Simulation summary

Q: What does DFT (r2SCAN) give for TlAlIrO6 (space group P-31c)?
A: The calculated energy band gap is 0.46 eV.

Task: estimate the r²SCAN+U shifted to the HSE06 gap result for chromium(III) vanadate (space group P2₁, No. 4).
Answer: n(0) 2.68, optical permittivity ε_opt 7.16, refractive index at a wavelength of 589 nm 3.09, optical anisotropy Δn in the long-wavelength limit 0.284, optical birefringence at 589 nm 0.504 and direct absorption onset at α = 1 μm⁻¹ 2.16 eV

Task: estimate the DFT (r2SCAN) result for As₂Co₂La (space group P4/nmm, No. 129).
Answer: d ln μ/d ln V of the magnetic moment μ 2.55 and K 127 GPa

Q: What does DFT (r2SCAN) give for Ni₆Ti₇ (space group R-3m, No. 166)?
A: The heat of formation is -0.35 eV atom⁻¹.

Q: What does r²SCAN+U give for CoLi₄O₆Po (space group C2, No. 5)?
A: The distance between the nearest polonium and oxygen atoms is 2.04 angstrom, the distance between the nearest cobalt and oxygen atoms is 2.10 angstrom and the distance between the nearest lithium and oxygen atoms is 2.10 angstrom.

Q: What does DFT (r2SCAN) give for Ni₉PtTi₂ (space group P4/mmm, No. 123)?
A: The saturation magnetization is 0.12 T and the electron spin polarisation at ε_F is -59 %.

Task: estimate the DFT (r2SCAN) result for GaP₂Zr₆ (space group P-62m, No. 189).
Answer: heat of formation -0.94 eV atom⁻¹

Q: What does r²SCAN+rVV10 give for C₁₂H₂₂O₄ (space group P-1, No. 2)?
A: The conduction-band density-of-states effective mass is 3.1 m_0, the effective density of states at the conduction band edge at 300 K is 1.4e+20 cm⁻³, the ΔE to next CB is 0.26 eV, the hole density-of-states effective mass is 15 m_0, the VB effective density of states at 300 K is 1.5e+21 cm⁻³ and the energy separation between the two highest valence bands is 0.07 eV.

Task: estimate the hybrid DFT (HSE06) result for C₂InO₆Rb (space group R-3, No. 148).
Answer: calculated minimum direct energy gap 5.94 eV and calculated E_g (with SOC) 5.34 eV

Task: estimate the DFT (r2SCAN) result for In₂LaSr (space group P2₁/m, No. 11).
Answer: CIELAB lightness L* 76, CIELAB a* (+ red, − green) -2, CIELAB yellow-blue coordinate b* 7 and colour coordinate C* (CIELAB) 7

Task: estimate the DFT (r2SCAN) result for Zn₃Zr₄ (space group P6/mmm, No. 191).
Answer: orbital-resolved DOS at E_F for Zr 4d (eV⁻¹ per Zr atom) 1.11 and orbital-resolved DOS at E_F for Zn 3d (eV⁻¹ per Zn atom) 0.018

Task: estimate the DFT (r2SCAN) result for Ag₂AlSc₃ (space group Cmmm, No. 65).
Answer: reflectivity (450 nm) 44 %, reflectivity (550 nm) 48 %, reflectivity (633 nm) 52 % and reflectivity (650 nm) 53 %

Q: What does DFT (r2SCAN) give for CoPt5Zn4 (space group P4/mmm)?
A: The (ρλ)_max (worst transport axis) is 13.1 ×10⁻¹⁶ Ω m² and the degree of transport spin polarisation is 37 %.

Task: estimate the DFT (r2SCAN) result for LaNbOP (space group P4/nmm, No. 129).
Answer: bulk modulus 100 GPa

Q: What does DFT (r2SCAN) give for Au₄LaMgSc₂ (space group R-3m, No. 166)?
A: The plasma energy ħω_p is 3.22 eV, the Fermi velocity v_F (rms) is 4.01 ×10⁵ m/s, the resistivity–mean free path product (ρλ) is 20.4 ×10⁻¹⁶ Ω m², the minimum plasma frequency is 3.07 eV, the largest principal plasma frequency is 3.49 eV and the ρλ along the most favorable axis is 17.9 ×10⁻¹⁶ Ω m².

Q: What does DFT (r2SCAN) give for SrAu2(SO4)4 (space group Fddd)?
A: The Au 5d orbital occupancy per atom is 8.9, the Au 5d-band center vs. VBM (occupied states) is -3.45 eV, the S 3p orbital occupancy per atom is 1.2, the S 3p-band center vs. VBM (occupied states) is -6.27 eV, the O 2p orbital occupancy per atom is 4.8 and the O 2p-band center vs. VBM (occupied states) is -3.18 eV.